First-principles data

compound, space group, method, remark, result
CsY2CuSe4, Cmcm, r2SCAN+rVV10, -, decomposition energy for Se(s) loss 0.58 eV per Se atom; relative mass loss Δm/m_0 for the first Se removal step 5.7 %
LiScSe2, R-3m, r2SCAN, -, decomposition energy for Se(s) loss 2.81 eV per Se atom; relative mass loss Δm/m_0 for the first Se removal step 7.5 %
Ba2BiInSe5, Cmc2_1, r2SCAN+rVV10, -, decomposition energy for Se(s) loss 0.97 eV per Se atom; relative mass loss Δm/m_0 for the first Se removal step 11.9 %
NaScSe2, R-3m, r2SCAN, -, decomposition energy for Se(s) loss 3.60 eV per Se atom; relative mass loss Δm/m_0 for the first Se removal step 17.5 %
sulvanite-type copper tantalum selenide, -, r2SCAN, -, decomposition energy for Se(s) loss 1.01 eV per Se atom; relative mass loss Δm/m_0 for the first Se removal step 23.0 %
Cs2Re2Se5, R-3c, r2SCAN+rVV10, the crystal is unstable, decomposition energy for Se(s) loss 0.50 eV per Se atom
Cs2Cu2TiSe4, P42/mcm, r2SCAN, -, decomposition energy for Se(s) loss 1.24 eV per Se atom; relative mass loss Δm/m_0 for the first Se removal step 10.4 %
CaZrSe2, P6_3/mmc, r2SCAN, the crystal is unstable, decomposition energy for Se(s) loss 1.63 eV per Se atom
TlSe-type InGaSe2, I4/mcm, r2SCAN+rVV10, the crystal is unstable, decomposition energy for Se(s) loss 0.97 eV per Se atom